Computed values

Q: What does r2SCAN give for a substitutional phosphorus impurity at the oxygen site (PO) (next to 2 Ca and 4 Sr) in ordered Sr₀.₅Ca₀.₅O [P4/mmm, No. 123] (1 in 16) (remark: doubtful)?
A: The largest local magnetic moment (spin contribution) is 0.561 Bohr magnetons.

Q: What does PBEsol give for FeCo₁₀Ni [Pmm2, No. 25]?
A: The volume is 10.4 Å³/atom.